Computed values

According to r²SCAN on HSE06 geometries, the B<sub>C</sub>-B<sub>C</sub> associate in 3C-SiC [F-43m, cubic] (3C polytype, charge -1, spin 1/2, about C2v symmetry, nucleus: Si with 2 C at 1.88 Å and 2 B at 1.96 to 1.97 Å, 1.96 Å from the atom with the most spin) has a net unpaired spin inside the atomic Voronoi polyhedron of 0.100 electrons. According to PBEsol on HSE06 geometries, the Sc<sub>Hf</sub>-V<sub>O</sub> associate in monoclinic HfO<sub>2</sub> [P2<sub>1</sub>/c, monoclinic] (charge 0, spin 1/2, on the O site with 3 Hf at a mean 2.08 Å, about C1 symmetry, nucleus: Sc with 6 O at 2.05 to 2.23 Å, part of the defect, 4.1 Å from the atom with the most spin) has a net unpaired spin inside the atomic Voronoi polyhedron of 0.162 electrons.